DFT results

Compound & Case & Functional & Remark & Result \\
\hline
substitutional Si on the Ru site in amorphous Ru72B28 & mean value over the sites sampled & r²SCAN & not checked against measurements; a learned potential made the glass; some hops end in hardly any well; other atoms move most in some hops; sites were chosen for an easy hop of the host's atom & vacancy exchange barrier with a neighboring Ru vacancy 0.85 eV \\
clean GaAs(110) surface & N atom (in C6H18N3Ti; bonded to 2 C and Ti; one of 2 alike) of the adsorbed product of the step Ti(NMe2)4 → Ti(NMe2)3* + NMe2*, at a coverage of 0.74/nm² & r²SCAN+rVV10 & the product may have lower forms & N–C bond length 1.45 Å; N–Ti bond length 1.88 Å; height along the surface normal, measured from the adsorbate-free slab's topmost heavy atom 2.9 Å \\